First-principles data

[DFT (r2SCAN)] NaTiON [Pbcm]: calculated density = 3.27 g/cm3, energy relative to competing phases = 15 meV atom⁻¹, energy of cohesion = 5.41 eV/atom
[DFT (r2SCAN)] monoclinic Na3Y2Co9O18 [C2/m]: net magnetization = 0.00 μB/atom
[r2SCAN+rVV10] hexagonal ZrBe2 [P6/mmm]: solar-weighted absorptance of a planar surface = 42 %, localized surface plasmon resonance quality factor −ε_1/ε_2 at 633 nm = 0.56, R at 633 nm = 59 %
[crystal optics for second-harmonic generation (r2SCAN's bands, shifted to HSE06's gap)] monoclinic Si2B3O4N3 [Cm], wavelength: 1064: walk-off angle ρ for the best phase-matched direction at 1064 nm = 4.8 deg, birefringence Δn at 1064 nm = 0.246, min. phase-matched λ_2ω = 225 nm
[DFT (r2SCAN)] monoclinic ZrCl4 [P2/c]: optical permittivity ε_opt = 3.27
[DFT (r2SCAN)] monoclinic Cs2AgGeCl5 [Cm]: theoretical energy gap = 1.87 eV
[DFT (r2SCAN)] tetragonal SrPd2Be2 [I4/mmm]: mean atomic volume = 17.1 Å3/atom
[hybrid DFT (HSE06)] rhombohedral Au2SO3 [R-3]: theoretical minimum direct band gap = 2.82 eV
[DFT (r2SCAN)] CuSi3P4 [Pmm2]: net magnetization = 0.00 μB/atom
[r2SCAN+rVV10] cubic AuGeAs [P213]: calculated density = 9.84 g/cm3, energy of cohesion = 3.66 eV/atom, DOS at E_F = 0.18 per eV per atom
[hybrid DFT (HSE06)] monoclinic Pb2(NO3)F3 [Cm]: theoretical minimum direct band gap = 4.46 eV
[r2SCAN+rVV10] Ba3SiS [Pm-3m]: calculated density = 3.80 g/cm3, energy relative to competing phases = 365 meV atom⁻¹, energy of cohesion = 3.81 eV/atom, DOS at E_F = 0.06 per eV per atom